Simulation summary

formula & space group & method & result \\
\hline
NaInBr2 & P4/mmm & hybrid DFT (HSE06) & calculated minimum direct band gap 1.34 eV \\
CsInSiS$_{4}$ & #125 & r2SCAN+rVV10 & average volume per atom 30.4 Å³ per atom \\